With DFT-PBEsol, we obtain for Y4SiPTe2 (space group P2/m) an incompressibility of 73 GPa. Calculations on the (11-20) surface of AlBN2 (space group R3m) (7.1 Å film) with GW (G0W0@r²SCAN) yield a theoretical energy band gap of 4.16 eV.